DFT results

Na2CdSe2 [Ibam], elements: metals by r²SCAN+rVV10 => lowest E_f (antisite pair) 0.54 eV
Mn3FeP4 [Pm] by r2SCAN => mean atomic volume 12.1 A^3/atom
columbite MgNb2O6 by DD-r²SCANH with spin-orbit coupling => Eg^dir − Eg (DD-r2SCANH) 0.00 eV
TbFe6Sn6 [Cmcm] by r2SCAN => ΔEf -0.08 eV atom⁻¹
Ca2MgO3 [P-3m1] by TDDFT on the F centre (PBE0, in an embedded cluster) => TDDFT mean energy of the F-centre absorption band 3.86 eV, lowest F-center absorption energy (TDDFT) 3.64 eV, F-center band splitting (TDDFT) 0.33 eV
BiIn4Te3 [I4/mmm] by r²SCAN+rVV10 (remark: 50% if the elements aren't told apart) => Wulff area fraction of the main facet family 26 %
orthorhombic perovskite CaVO3, neutral Va_V defect by r²SCAN+U => change in total cell magnetization due to one vacancy 1 μ_B
magnesiochromite (MgCr2O4) by r²SCAN+U+rVV10 => mass per unit volume 4.43 g/cc, energy relative to the most stable decomposition products -44 meV atom⁻¹; vs experiment: density 4.43 g/cm³
TiSb2 [I4/mcm] by r²SCAN+rVV10 => modulus of rigidity 58 GPa, modulus of elasticity 145 GPa
MnSc2S4 [Fd-3m], (100) surface by r2SCAN (remark: may be polar) => E_surf 0.85 J m⁻²
LaLuIr4 [F-43m] by r2SCAN => mass per unit volume 16.43 g/cc, energy relative to the most stable decomposition products 59 meV atom⁻¹, energy of cohesion 6.91 eV atom⁻¹, D(EF) 0.46 per eV per atom
Nb3GaC2 [P6_3/mmc], neutral v_Ga defect, Ga-rich conditions by r2SCAN => defect formation energy 2.60 eV
TiMoS3 [P21/m] by r2SCAN => mean atomic volume 17.0 A^3/atom
Cu3Mo2O9 (121) surface [P-1] by r2SCAN => r²SCAN adsorption energy E_ads of molecularly adsorbed H2 -0.10 eV
Ag2In2Se3S [C2], Al_i defect by r²SCAN+rVV10, against HSE06's band edges => distance of the deepest charge transition level from the closer band edge 0.32 eV
CuTi8Sn7F48 [I4/mmm] by PBE0 => mean atomic volume 18.9 A^3/atom